monoclinic LiTaF₆ [C2/m] by HSE06 → calculated band gap 8.5 eV
monoclinic Sr₂MnHgO₂Se₂ [Cm] by HSEsol → direction-averaged hole mass mh (harmonic mean) 0.437 m_0, largest single-site spin moment (m_max) 3.985 μB
orthorhombic ScCoC₂ [Amm2] by SevenNet-l3i5 (machine-learned potential) → mean atomic volume 11 Å³ per atom
Ca2CuO3 [Immm], +2% biaxial strain in the (100) plane by optB88-vdW → average DOS within approximately ±0.2 eV of the Fermi level 0.125 states/eV per atom
antifluorite Mg₂C, +1.5% biaxial strain in the (001) plane by r2SCAN+D4 → minimum optical phonon frequency ω_min at the Γ point (imaginary modes negative) 364.0 1/cm, mean clamped-ion dielectric constant 7.936, n_avg (long-wavelength limit, mean over directions) 2.817
tetragonal Ni₅CuAl₄ [P4/mmm] by SCAN → average DOS within approximately ±0.2 eV of the Fermi level 0.445 states/eV per atom
NiZnAl [Pmmm] by PBEsol → mean atomic volume 15 Å³ per atom
tetragonal CsCaBr₃ [P4/mbm] by MACE-MPA-0+D3(BJ) (machine-learned potential) → mean atomic volume 36 Å³ per atom